Simulation summary

* amorphous In-Ga-Zn-O (In:Ga:Zn = 4:2:3), O atom (bonded to 2 In and 1 Ga; 3.28 Å from the defect) at an O vacancy with one H 3.5 Å away (charge -1; as H on metal; the missing O was bonded to 3 In and 1 Zn; the metals nearest to the vacant site are In at 1.9 Å, In at 2.2 Å, In at 2.2 Å, In at 2.4 Å and Zn at 2.9 Å): r²SCAN (remark: not checked against measurements; a learned potential made the glass; it may ionize in a larger cell; metals trap two of the electrons, and in HSE06 such forms are almost never as stable as charge +1; without the cell's charged background, about 0.2 eV higher per unit of positive charge; with the core hole its sign may differ) initial-state O 1s binding-energy shift (relative to its element's mean in the defect-free film) 0.17 eV, initial-state O 1s binding-energy shift (relative to the same atom without the defect) -0.12 eV
* gas-phase protolysis Ti(CH3)2Cp2 + HI → Ti(CH3)2CpI + CpH: transition-state theory with Eckart tunneling on PW6B95-D3(BJ)//ωB97X-D3(BJ) (remark: the same calculation in ωB97M-V missed its lab check on rates) log10 of the rate constant in cm³ molecule⁻¹ s⁻¹ (100 °C, high-pressure limit) -28.6, log10 of the rate constant in cm³ molecule⁻¹ s⁻¹ (200 °C, high-pressure limit) -25.4, log10 of the rate constant in cm³ molecule⁻¹ s⁻¹ (300 °C, high-pressure limit) -23.3, log10 of the rate constant in cm³ molecule⁻¹ s⁻¹ (400 °C, high-pressure limit) -21.8